Compound & Space group & Theory & Remark & Mixing enthalpy with respect to P63mc AlN and P63mc AlAs [meV per atom] \\
\hline
Al$_{3}$As$_{2}$N & Cmc2$_{1}$, orthorhombic & r2SCAN+rVV10 & - & 146.8 \\
Al$_{6}$AsN$_{5}$ & P31m, trigonal & LAK & doubtful: it includes the strain energy of another functional's geometry & 202.9 \\
Al$_{6}$As$_{5}$N & P31m, trigonal & r2SCAN+rVV10 & - & 107.4 \\